First-principles data

r2SCAN+rVV10 gives Al(CH3)2Cl/Cu(100) (clean surface) (not dissociated, surface concentration 0.99E14 cm-2) a d_min(Al_ads-Cu_surf) of 2.57 Å, a d_min(C_ads-Cu_surf) of 2.37 Å, a d_min(Cl_ads-Cu_surf) of 2.36 Å, a largest change in d(Al–Cl) from the free to the adsorbed molecule of 0.175 Å and a largest change in d(Al–C) from the free to the adsorbed molecule of 0.082 Å.